{"compound": "Sr3Rh2Pd2Sb4", "space_group": "P-3m1", "method": "r²SCAN+rVV10", "reflectivity at 450 nm [%]": 43, "reflectivity at 550 nm [%]": 48, "reflectivity at 633 nm [%]": 50, "reflectivity at 650 nm [%]": 49}
{"compound": "La3UO7", "space_group": "Cmcm", "method": "DFT-HSE06", "computed VBM–CBM gap [eV]": 3.67}
{"compound": "Ag5Mg4Sr", "space_group": "P4/mmm", "method": "DFT-r2SCAN", "cell volume per atom [A^3/atom]": 20.0}
{"compound": "Ti2TaTe6", "space_group": "C2/m", "method": "r²SCAN+rVV10", "ε_2^inter(3 eV)": 9.5, "ε_2^inter(5 eV)": 8.2}